Computed values

monoclinic ZrO₂ (space group P2₁/c), indium dopant on a zirconium site (In_{Zr}), in the q = -1 charge state
functional: hybrid DFT (HSE06)
nearest-neighbor In–O distance: 2.09 Å
In–O stretching force constant for the nearest O atom: 6.9 eV/Å²
2nd shortest In-O interatomic distance around In: 2.13 Å
radial In–O force constant kr (2nd closest neighbouring O atom): 5.5 eV/Å²
3rd shortest In–O interatomic distance: 2.17 Å
In–O stretching force constant for the 3rd nearest O atom: 3.9 eV/Å²